Simulation summary

Crystal	Functional	Remark	Result
a-Fe$_{61}$B$_{29}$Ti$_{10}$	r²SCAN	a learned potential made the glass	isochoric specific heat capacity from harmonic phonons at 100 K 0.233 J/g·K; isochoric specific heat capacity from harmonic phonons at 150 K 0.343 J/g·K; isochoric specific heat capacity from harmonic phonons at 200 K 0.414 J/g·K; isochoric specific heat capacity from harmonic phonons at 250 K 0.461 J/g·K; isochoric specific heat capacity from harmonic phonons at 300 K 0.492 J/g·K; isochoric specific heat capacity from harmonic phonons at 400 K 0.530 J/g·K
melt-quenched amorphous HfO$_2$-ZrO$_2$-Y$_2$O$_3$ (molar ratio 66.3:28.4:5.3)	r2SCAN+rVV10	a learned potential made the glass	isochoric specific heat capacity from harmonic phonons at 500 K 0.372 J/g·K; isochoric specific heat capacity from harmonic phonons at 600 K 0.384 J/g·K
melt-quenched amorphous As$_{39}$Te$_{37}$Sb$_{16}$Ge$_8$	r2SCAN+rVV10	a learned potential made the glass	isochoric specific heat capacity from harmonic phonons at 100 K 0.187 J/g·K; isochoric specific heat capacity from harmonic phonons at 150 K 0.214 J/g·K; isochoric specific heat capacity from harmonic phonons at 200 K 0.227 J/g·K; isochoric specific heat capacity from harmonic phonons at 250 K 0.233 J/g·K; isochoric specific heat capacity from harmonic phonons at 300 K 0.237 J/g·K; isochoric specific heat capacity from harmonic phonons at 400 K 0.240 J/g·K
amorphous Fe48B30Co22	r²SCAN	a learned potential made the glass	isochoric specific heat capacity from harmonic phonons at 500 K 0.537 J/g·K; isochoric specific heat capacity from harmonic phonons at 600 K 0.549 J/g·K
a-Co$_{60}$Fe$_{21}$Nb$_{12}$Ta$_7$	r²SCAN	a learned potential made the glass	isochoric specific heat capacity from harmonic phonons at 100 K 0.206 J/g·K; isochoric specific heat capacity from harmonic phonons at 150 K 0.270 J/g·K; isochoric specific heat capacity from harmonic phonons at 200 K 0.301 J/g·K; isochoric specific heat capacity from harmonic phonons at 250 K 0.318 J/g·K; isochoric specific heat capacity from harmonic phonons at 300 K 0.328 J/g·K; isochoric specific heat capacity from harmonic phonons at 400 K 0.338 J/g·K
melt-quenched amorphous SnO$_2$-ZnO-In$_2$O$_3$-Ga$_2$O$_3$ (molar ratio 60.4:21.3:10.1:8.3)	r2SCAN+rVV10	a learned potential made the glass	isochoric specific heat capacity from harmonic phonons at 500 K 0.465 J/g·K; isochoric specific heat capacity from harmonic phonons at 600 K 0.480 J/g·K
melt-quenched amorphous SiO$_2$-La$_2$O$_3$-ZrO$_2$ (molar ratio 78.9:14.3:6.9)	r2SCAN+rVV10	a learned potential made the glass	isochoric specific heat capacity from harmonic phonons at 500 K 0.658 J/g·K; isochoric specific heat capacity from harmonic phonons at 600 K 0.694 J/g·K
melt-quenched amorphous SiO$_2$-Al$_2$O$_3$-TeO$_2$ (molar ratio 10.4:3.6:86)	r2SCAN+rVV10	a learned potential made the glass	isochoric specific heat capacity from harmonic phonons at 500 K 0.462 J/g·K; isochoric specific heat capacity from harmonic phonons at 600 K 0.478 J/g·K
melt-quenched amorphous Ge$_{50}$Se$_{27}$Te$_{18}$Sb$_5$	r2SCAN+rVV10	a learned potential made the glass	isochoric specific heat capacity from harmonic phonons at 500 K 0.283 J/g·K; isochoric specific heat capacity from harmonic phonons at 600 K 0.285 J/g·K
melt-quenched amorphous Nb$_2$O$_5$-La$_2$O$_3$ (molar ratio 57:43)	r2SCAN+rVV10	a learned potential made the glass	isochoric specific heat capacity from harmonic phonons at 500 K 0.471 J/g·K; isochoric specific heat capacity from harmonic phonons at 600 K 0.486 J/g·K
melt-quenched amorphous B$_{54}$N$_{46}$ (mass density 2.151 g cm⁻³)	r2SCAN+rVV10	a learned potential made the glass	isochoric specific heat capacity from harmonic phonons at 100 K 0.184 J/g·K; isochoric specific heat capacity from harmonic phonons at 150 K 0.355 J/g·K; isochoric specific heat capacity from harmonic phonons at 200 K 0.537 J/g·K; isochoric specific heat capacity from harmonic phonons at 250 K 0.713 J/g·K; isochoric specific heat capacity from harmonic phonons at 300 K 0.876 J/g·K; isochoric specific heat capacity from harmonic phonons at 400 K 1.15 J/g·K
melt-quenched amorphous Ta$_2$O$_5$-Bi$_2$O$_3$-GeO$_2$ (molar ratio 47.6:42.9:9.5)	r2SCAN+rVV10	a learned potential made the glass	isochoric specific heat capacity from harmonic phonons at 100 K 0.131 J/g·K; isochoric specific heat capacity from harmonic phonons at 150 K 0.180 J/g·K; isochoric specific heat capacity from harmonic phonons at 200 K 0.217 J/g·K; isochoric specific heat capacity from harmonic phonons at 250 K 0.245 J/g·K; isochoric specific heat capacity from harmonic phonons at 300 K 0.266 J/g·K; isochoric specific heat capacity from harmonic phonons at 400 K 0.292 J/g·K
melt-quenched amorphous Y$_{0.39}$Hf$_{0.31}$Zr$_{0.3}$O$_{1.12}$N$_{0.46}$	r2SCAN+rVV10	a learned potential made the glass	isochoric specific heat capacity from harmonic phonons at 500 K 0.410 J/g·K; isochoric specific heat capacity from harmonic phonons at 600 K 0.422 J/g·K
melt-quenched amorphous Ge$_{48}$Se$_{32}$Te$_{20}$	r2SCAN+rVV10	a learned potential made the glass	isochoric specific heat capacity from harmonic phonons at 500 K 0.287 J/g·K; isochoric specific heat capacity from harmonic phonons at 600 K 0.288 J/g·K
melt-quenched amorphous C$_{0.84}$H$_{0.16}$ (mass density 2.822 g cm⁻³)	r2SCAN+rVV10	a learned potential made the glass; the glass is under strong stress	isochoric specific heat capacity from harmonic phonons at 100 K 0.0664 J/g·K; isochoric specific heat capacity from harmonic phonons at 150 K 0.182 J/g·K; isochoric specific heat capacity from harmonic phonons at 200 K 0.336 J/g·K; isochoric specific heat capacity from harmonic phonons at 250 K 0.510 J/g·K; isochoric specific heat capacity from harmonic phonons at 300 K 0.690 J/g·K; isochoric specific heat capacity from harmonic phonons at 400 K 1.03 J/g·K
melt-quenched amorphous C$_{38}$Si$_{62}$ (mass density 2.430 g cm⁻³)	r2SCAN+rVV10	a learned potential made the glass	isochoric specific heat capacity from harmonic phonons at 100 K 0.210 J/g·K; isochoric specific heat capacity from harmonic phonons at 150 K 0.386 J/g·K; isochoric specific heat capacity from harmonic phonons at 200 K 0.537 J/g·K; isochoric specific heat capacity from harmonic phonons at 250 K 0.658 J/g·K; isochoric specific heat capacity from harmonic phonons at 300 K 0.753 J/g·K; isochoric specific heat capacity from harmonic phonons at 400 K 0.880 J/g·K